DFT results

## alpha′-Ag3In (No. 221)
rev-vdW-DF2 results
minimum optical phonon frequency ω_min at the Γ point (imaginary modes negative): 90.17 cm⁻¹

## ordered W0.5Mo0.5S1.5Se0.5 (No. 156), uniaxial [1-100] strain of -1.5%
PBE+D3(BJ) results
calculated band-gap energy: 0.60 eV

## hexagonal CuSe, at a pressure of 9 GPa
revPBE+SOC results
density of states N(E) averaged over approximately EF ± 0.4 eV: 0.293 states/eV per atom

## Be3Mg (No. 187)
MACE-MPA-0 (machine-learned potential) results
minimum optical phonon frequency ω_min at the Γ point (imaginary modes negative): 173.3 cm⁻¹